amorphous oxide of In and Ga in the atomic ratio 1:2, O atom (bonded to 3 Ga; 2.69 Å from the defect) at interstitial H (charge -1; as H on metal; nearest metals Ga at 1.6 Å, Ga at 1.8 Å, Ga at 2.9 Å, Ga at 3.1 Å and In at 3.2 Å) / HSE06 on r²SCAN geometries (remark: such values missed their lab check; a learned potential made the glass; usually not the lowest form at this charge; includes a lasting rearrangement of the glass) / nuclear quadrupole coupling constant C_Q of ¹⁷O: 6.18 MHz
vapor-phase ligand metathesis of MoF₅ with SiH₂Cl₂ giving MoHF₄ and SiHCl₂F / ωB97X-D3(BJ) (ωB97X-V for some structures) / activation entropy ΔS‡ at 298 K and 1 bar for the doublet pathway from isolated reactants: -183.1 J/(mol K) / ΔZPVE from the separated reactants to the doublet TS: 5.3 kJ mol⁻¹
O vacancy with 2 N in place of 2 O beside it near the interface of amorphous Al2O3 on β-Ga2O3(-201), 1.1 Å into the amorphous Al2O3 from interface 1 / HISS (remark: one site in one model; involves a charge at which two N have bonded as N2 or its anion; the defect moves or rebonds away from this site; includes a wider rearrangement of the stack; the same calculation in HSE06 missed its lab check) / charge transition level (CTL) +4/+2 with the β-Ga₂O₃ VBM set to zero: 1.18 eV / charge transition level (CTL) +2/0 with the β-Ga₂O₃ VBM set to zero: 3.94 eV
interstitial C beneath the mixed Si/Ti-terminated (131) surface of C54 TiSi₂, axes a < b < c, 1.4 C atoms/nm², most stable site up to 2.15 Å deep / RPBE on rescaled rev-vdW-DF2 geometries (remark: the same calculation in rev-vdW-DF2 missed its lab check on pure metals; a host atom moved far off its site) / absorption energy (C referenced to gas-phase CH₄ − 2 H₂, negative = exothermic): 2.43 eV / relative energy vs. surface C: 0.38 eV
amorphous oxide of Ga and Zn in the atomic ratio 1:5, O atom (neighbours Zn at 1.95 Å (which has 4 O), Zn at 1.96 Å (4 O), Zn at 2.01 Å (4 O), Zn at 2.07 Å (4 O)), defect-free, quenched sample 6 / r2SCAN (remark: not checked against measurements; a learned potential made the glass) / initial-state O 1s core-level shift (CLS) from the mean O binding energy in the defect-free film: -0.02 eV
amorphous In-Ga-Zn oxide (In:Ga:Zn = 1:3:6), O atom (bonded to 1 Ga and 3 Zn; 3.28 Å from the defect) at interstitial H (charge +1; as a hydroxyl; nearest metals Zn at 2.4 Å, Zn at 2.4 Å, Zn at 2.5 Å, In at 2.8 Å and Ga at 2.8 Å) / r2SCAN (remark: not checked against measurements; a learned potential made the glass; includes a lasting rearrangement of the glass; without the cell's charged background, about 0.2 eV higher per unit of positive charge; with the core hole its sign may differ) / initial-state O 1s core-level shift (CLS) from the mean O binding energy in the defect-free film: 0.15 eV / initial-state contribution to the O 1s binding energy shift, referenced to the same atom with no defect present: 0.15 eV
m-HfO₂, indium–copper defect pair (In_Hf–Cuᵢ), charge -1, spin 1/2, about C1 symmetry, nucleus: O with 4 Hf at 2.12 to 2.30 Å, 2.89 Å from the atom with the most spin / HSE06 (remark: this charge is never the stable one) / ¹⁷O Fermi contact term: -15.3 MHz / axial component of the ¹⁷O hyperfine tensor, (A∥ − A_iso)/2: -7.50 MHz / oxygen-17 quadrupole coupling constant (QCC): -0.47 MHz / η_EFG: 0.39 / local spin population from Voronoi analysis: 0.067 electrons / s-projected spin magnetization within the atom's PAW sphere: 0.002 electrons
amorphous oxide of Ga and Zn in the atomic ratio 5:1, Ga atom (bonded to 4 O; to 5 O without the defect; 3.37 Å from the defect) at an O vacancy with one H 2.9 Å away (charge -1; as H on metal; the missing O was bonded to 3 Ga; the metals nearest to the vacant site are Ga at 1.6 Å, Ga at 1.6 Å, Ga at 2.1 Å, Ga at 3.4 Å and Ga at 3.4 Å) / HSE06 on r²SCAN geometries (remark: such values missed their lab check; a learned potential made the glass; metals trap two of the electrons) / ⁷¹Ga quadrupole coupling constant (C_Q): 17.0 MHz
bixbyite In2O3 [Ia-3], N on O's site next to a vacancy of In, charge 0, spin 1, on the In site with 6 O at a mean 2.19 Å, about C1 symmetry, nucleus: In with 5 O at 2.12 to 2.16 Å, 3.42 Å from the atom with the most spin / r²SCAN on HSE06 geometries / indium-115 quadrupole coupling constant eQV_zz/h: 238 MHz / local spin population from Voronoi analysis: 0.011 electrons
the reaction Ir(C2H4)2(Cp)* → Ir(cyclo[CCHCHCHCH])(C2H4)2* + H* on Ir(211) precovered with 5.5 H per nm², 1.82 nm² cell / harmonic transition-state theory on optB88-vdW//rev-vdW-DF2 (remark: the same calculation in rev-vdW-DF2 missed its lab check on clean surfaces' barriers; an adsorbate's ring lies on the surface, and has nearly left its metal; the barrier may be far too high, as the path may not begin at the reactant's lowest pose; may be too fast, as any rise to the separated fragments isn't counted) / log10 of the rate constant of the forward reaction in s⁻¹ at 200 °C: 1.2 / log10 of the rate constant of the forward reaction in s⁻¹ at 300 °C: 3.2 / log10 of the rate constant of the forward reaction in s⁻¹ at 400 °C: 4.5
Ge segregated to the coincidence interface between Ru(0001) and Si-terminated 3C-SiC(111), one solute atom per 0.76 nm², matched at 4:3 surface cells, rotated by 30°, SiC strained by 1.4% and 1.4% / RPBE (remark: the same calculation in r2SCAN missed its lab check; an idealized interface, with no sites tried inside the SiC; includes a transfer of charge that parted faces wouldn't have) / Rice-Wang embrittlement energy per solute atom, signed negative for embrittlers and positive for cohesion enhancers, solute ending up on the SiC fracture surface: -1.04 eV
the transition state of the gas-phase protolysis YCp3 + HCl → YCp2Cl + CpH, singlet path / ωB97X-D3(BJ) / abs(ν_imag): 852 cm⁻¹ / sum of Hirshfeld charges on the atoms of the first reactant: 0.03 e
zinc-blende Ge₀.₅Si₀.₅, substitutional cadmium impurity at the silicon site, ordered model, charge -2, no free-carrier scattering, 1e20 defects/cm³ / PBEsol (partly with r²SCAN force constants) + T-matrix and Boltzmann transport (remark: the same calculation in r2SCAN missed its lab check on dopants that give free carriers; the real, disordered material conducts heat much less well) / avg. phonon-defect scattering rate (ΔM only, f = 0.5 THz): 0.017 ns⁻¹ / avg. phonon-defect scattering rate (ΔM only, f = 1 THz): 0.34 ns⁻¹ / avg. phonon-defect scattering rate (ΔM only, f = 1.5 THz): 3.0 ns⁻¹ / avg. phonon-defect scattering rate (ΔM only, f = 2 THz): 37 ns⁻¹ / avg. phonon-defect scattering rate (ΔM only, f = 3 THz): 28 ns⁻¹ / avg. phonon-defect scattering rate (ΔM only, f = 4 THz): 21 ns⁻¹
clean β-Si₃N₄(0001) surface, surface N atom (bonded to 2 Si, and to Pt of the adsorbate; 0.1 Å below the adsorbate-free surface's top heavy atom) beside intact adsorbed Pt(MeCp)Me3, coverage 0.67 per nm² / r²SCAN+rVV10 (remark: the surface is metastable, as it has a lower form; partly dissociated, with a bond stretched by over 18%; at best metastable, as a reacted form is lower) / N-Si bond length (min): 1.68 Å / maximum bond distance r_max(N–Si): 1.71 Å / N–Pt(ads) bond length: 2.30 Å
tetragonal ZrSiO₄ [I4₁/amd], fluorine–lanthanum defect pair (F_O–La_Zr), charge +1, spin 1/2, about C1 symmetry, nucleus: O with 1 Si at 1.65 Å and 1 Zr at 2.11 Å, with the most spin / PBEsol on HSE06 geometries (remark: the defect's images may have set the spin's place) / ¹⁷O Fermi contact term: -32.8 MHz / axial component of the ¹⁷O hyperfine tensor, (A∥ − A_iso)/2: -66.7 MHz / oxygen-17 quadrupole coupling constant (QCC): -6.11 MHz / local spin population from Voronoi analysis: 0.420 electrons
Ge(110), with one H on each top Ge atom, etch step (*Ge)(*GeH)2Ge• + SF4(g) → (*Ge)(*GeH)2GeF + SF3(g) (the dangling bond taking F from SF4), 1.36 nm² cell / RPBE//r²SCAN+rVV10 (remark: not checked against measurements; a structure isn't fully relaxed) / E_rxn (non-interacting products minus non-interacting reactants): -0.82 eV / desorption energy E_des of the volatile product: -0.08 eV